DFT results

LaPtGe(1 1 0) slab (space group I4<sub>1</sub>md), 7.5 Å slab / PBE / density of states within about 0.2 eV of the Fermi energy 0.721 states/eV per atom
ordered NbS<sub>0.5</sub>Se<sub>1.5</sub> (space group P-6m2), neutral Se vacancy (site 2 of 3), relative to the pure elements, supercell of 36 atoms / optB88-vdW (remark: doubtful: it includes the strain energy of another functional's geometry) / defect formation enthalpy ΔH<sub>f</sub> 2.38 eV
ordered In<sub>0.5</sub>Al<sub>0.5</sub>N (space group P3m1), neutral antisite In on the Al sublattice, calculated in a cell of 36 atoms / HSE06@PBE / calculated largest E<sub>g</sub> near the Fermi energy 1.986 eV / calculated energy gap between occupied and unoccupied states 1.986 eV; vs measured: In0.5Al0.5N (alloy, wurtzite, P63mc): optical gap = 2.56 eV (film, sputtered on sapphire, degenerate n-type 10^20-10^21 cm-3, Burstein-Moss shifted)
ordered Cd<sub>0.2</sub>Hg<sub>0.8</sub>Te (space group F222), substitutional Bi on the Hg site (site 1 of 2), 1-in-12 replacement / r2SCAN / substitution energy E<sub>sub</sub> 1.22 eV
ordered Cd<sub>0.5</sub>Zn<sub>0.5</sub>Se<sub>0.75</sub>Te<sub>0.25</sub>(0 1 0) slab (space group Cm), 4.2 Å slab / PET-OMAD-S (machine-learned potential) / surface energy per unit area 0.23 J/m2
Hf<sub>3</sub>TaNb<sub>2</sub>N<sub>6</sub> (space group P3m1), substitutional Zr on the Hf site (site 1 of 3), 1-in-12 replacement / LDA / density of states within about 0.4 eV of the Fermi energy 0.302 states/eV per atom
CsCl-type LiAg(1 1 0) slab, 4.4 Å slab / LDA / workfunction 3.54 eV
AlB<sub>3</sub>P<sub>2</sub>Sb<sub>2</sub> (space group Cmm2), neutral P vacancy, calculated in a cell of 32 atoms / PBEsol / density of states within about 0.4 eV of the Fermi energy 0.151 states/eV per atom